DFT results

When Si on Ga's site next to a vacancy of In in InGaZnO4 (space group P2/m) (Ga and Zn ordered in rows, charge -2, on the In site with 6 O at 2.15 to 2.21 Å, atom: O with 1 Si at 1.65 Å and 2 Zn at 2.04 to 2.05 Å, 1.7 Å from the defect) is calculated with PBEsol ΔSCF on r2SCAN geometries (remark: such values missed their lab check), the oxygen 1s core-electron binding energy minus its value at the same site in the defect-free lattice is 0.08 eV and the ΔEB(O 1s) relative to the perfect-crystal O site average is 0.17 eV.